Computed values

Q: What does optB88-vdW give for WMo3Se8 [Pmm2] (+1.5% biaxial strain in the (010) plane)?
A: The direction-averaged hole mass mh (harmonic mean) is 0.887 m₀, the total energy per atom referenced to zero strain is 6.013 meV/atom and the average in-plane normal stress (+ tensile, − compressive) is 2.931 GPa.